Calculated properties

Compound; Space group; System; Theory; Volume [Å³ per atom]
Ag2WS4; I-42m; +3% uniaxial strain along [100]; r²SCAN+rVV10; 24.2
GaMg3O; Pm-3m, No. 221; -; SevenNet-l3i5 (machine-learned potential); 15.2
AsBePSn; I212121, No. 24; -; HSE03; 20.9
Ca2SSe3TeZn3; Cm, No. 8; -; PET-OMat-S (machine-learned potential); 26.4
CsY2TlS4; P-6m2; -; rVV10+SOC; 27.7
BaGe2In4Si; P4/mmm, No. 123; -; DFT-PBEsol; 25.7
CGa4O4; I-4, No. 82; -; DFT-PBEsol; 13.0
Sc2SrSnO6; R3; -; DFT-PBEsol; 12.8
Al3InTa2; Fmmm, No. 69; -; optB88-vdW; 22.5
MgO6Sc2Si; R3, No. 146; -; DFT (LDA); 9.7
Ti2AgAl3; P2/m; -; DFT-PBEsol; 15.8
S2TeZn3; I-4m2, No. 119; +3.6% isotropic strain within the (001) plane; DFT-r2SCAN; 22.9
AlGaO3; Cmc21, No. 36; -; SCAN+rVV10; 9.7
Sn3Ge3S3TeSe2; Cm; -; PET-MAD-S 1.6 (machine-learned potential); 25.9
AuPt; P-6m2, No. 187; -; N12; 20.1
NiPdSi2; Pmn21, No. 31; -; DFT-r2SCAN; 13.4